rhombohedral Rh3CaSr2O8 (space group R3m) was studied in r2SCAN, where its zz component of the Ca electric-field-gradient tensor in its principal axis system equals 0.81 ×10²¹ V/m², its Ca-site field-gradient asymmetry parameter equals 0.00, its magnitude of e²qQ/h at the Ca site equals 0.795 MHz, its position of the highest-frequency peak in the calcium NQR spectrum equals 0.170 MHz, its zz component of the Rh electric-field-gradient tensor in its principal axis system equals 5.25 ×10²¹ V/m² and its Rh-site field-gradient asymmetry parameter equals 0.17.
monoclinic TaBaF7 (space group P21/c) was studied in r2SCAN, where its zz component of the Ba electric-field-gradient tensor in its principal axis system equals 12.1 ×10²¹ V/m², its Ba-site field-gradient asymmetry parameter equals 0.32, its magnitude of e²qQ/h at the Ba site equals 68.8 MHz, its position of the highest-frequency peak in the barium NQR spectrum equals 35.0 MHz, its zz component of the Ta electric-field-gradient tensor in its principal axis system equals -4.88 ×10²¹ V/m² and its Ta-site field-gradient asymmetry parameter equals 0.38.